Simulation summary

Q: What does PET-OMat-S (machine-learned potential) give for Ti₂V₂Si₄As₃P in I4mm?
A: The formation energy per atom is -0.53 eV/atom.

Task: estimate the TPSS result for CoPt₃GeSi₃ in Pm (remark: doubtful: it includes the strain energy of another functional's geometry).
Answer: formation energy per atom -0.57 eV/atom

Task: estimate the r²SCAN result for Ca₂LaBiO₆ (calcium lanthanum bismuth oxide) in C2/m.
Answer: formation energy per atom -2.59 eV/atom

Task: estimate the PBEsol+D3(BJ) result for hexagonal zinc indium sulfide in P-3m1 (remark: doubtful: it includes the strain energy of another functional's geometry).
Answer: formation energy per atom -0.67 eV/atom

Task: estimate the PET-MAD-S 1.6 (machine-learned potential) result for Ag2CdSnS2Se2 in Ama2.
Answer: formation energy per atom -0.34 eV/atom

Q: What does r²SCAN give for PdGeSi in P4/nmm?
A: The formation energy per atom is -0.08 eV/atom.

Task: estimate the RPA@r2SCAN result for the Ni-Cu compound NiCu₃ in Pmm2.
Answer: formation energy per atom 0.02 eV/atom

Q: What does LDA give for the Ti-Nb-Ru compound Ti₂Nb₃Ru₅ in P4/mmm (remark: doubtful: it includes the strain energy of another functional's geometry)?
A: The formation energy per atom is -0.40 eV/atom.

Task: estimate the r²SCAN result for Ge₅SSe₃Te in R3m.
Answer: formation energy per atom -0.13 eV/atom

Q: What does rev-vdW-DF2 give for Sn2As2Te5 in P3m1 (P3m1 order with 36% unlike pairs)?
A: The formation energy per atom is -0.13 eV/atom.

Task: estimate the PET-MAD-S 1.6 (machine-learned potential) result for CdBe₂S₃ (cadmium beryllium sulfide) in Cc.
Answer: formation energy per atom -1.07 eV/atom

Q: What does LDA give for Zr2WRu3Si3 in Amm2 (remark: doubtful: it includes the strain energy of another functional's geometry)?
A: The formation energy per atom is -0.75 eV/atom.

Task: estimate the AM05 result for the Zr-Cu-Ni-Ga compound Zr₈CuNiGa₂ in P422 (remark: doubtful: it includes the strain energy of another functional's geometry).
Answer: formation energy per atom -0.33 eV/atom

Task: estimate the r2SCAN+SOC result for the Nb-Mo compound Nb₃Mo₅ in P4/mmm.
Answer: formation energy per atom -0.13 eV/atom

Task: estimate the PBEsol result for LaNiAs (lanthanum nickel arsenide) in P6₃/mmc.
Answer: formation energy per atom -1.10 eV/atom

Q: What does LDA give for the Ti-W-Pt-Al compound TiWPt₂Al₄ in Pmm2 (remark: doubtful: it includes the strain energy of another functional's geometry)?
A: The formation energy per atom is -0.47 eV/atom.

Q: What does HSE06 give for V₄N (vanadium nitride) in Pm-3m?
A: The formation energy per atom is -0.53 eV/atom.

Q: What does PBEsol give for the Pt-Co-Ga compound PtCoGa in C2/m?
A: The formation energy per atom is -0.34 eV/atom.

Task: estimate the PBEsol result for MgTiFe4 in F-43m (remark: doubtful).
Answer: formation energy per atom -0.16 eV/atom

Q: What does r²SCAN give for the Co-In compound Co₃In₂ in P4/mmm?
A: The formation energy per atom is 0.15 eV/atom.

Q: What does PET-MAD-S 1.6 (machine-learned potential) give for Au2CdSiTe4 in I-42m?
A: The formation energy per atom is -0.15 eV/atom.

Q: What does MACE-MPA-0 (machine-learned potential) give for LuCoNiAs₂ (lutetium cobalt nickel arsenide) in P4/nmm?
A: The formation energy per atom is -0.70 eV/atom.

Q: What does r2SCAN+SOC give for CsVCl₆ (cesium vanadium chloride) in R-3m?
A: The formation energy per atom is -1.50 eV/atom.

Q: What does r2SCAN+D3(BJ) give for GaAl₃P₃As in P3m1?
A: The formation energy per atom is -0.63 eV/atom.